We ran GGA-PBE on a neutral monovacancy (V_Si) (site 1 of 3) in open-framework Si (Si24) (simulation box of 36 atoms) (remark: doubtful: the moment doesn't fit the electron count, so bands are partly filled on this k-mesh) and found that its total spin moment ms of the cell is 1.105 μB and its maximum spin magnetic moment on a single atom is 0.171 μB.
We ran GGA-PBEsol on a neutral K vacancy in K4NaCl5 (I4/m) (30-atom cell, from the pure elements) and found that its defect formation energy is 5.27 eV.
When a (100) slab of NiPtGeSi (Pmn21, #31) (3.5 Å thick layer) is calculated with GGA-PBE (remark: doubtful: it includes the strain energy of another functional's geometry), the surface energy per unit area is 1.07 J m⁻².
We ran DFT-LDA on a (111) slab of LuMg3 (Pm-3m, #221) (13.0 Å thick layer) (remark: doubtful) and found that its density of electronic states g(E) within roughly 0.2 eV on either side of the Fermi level is 0.941 states/eV per atom.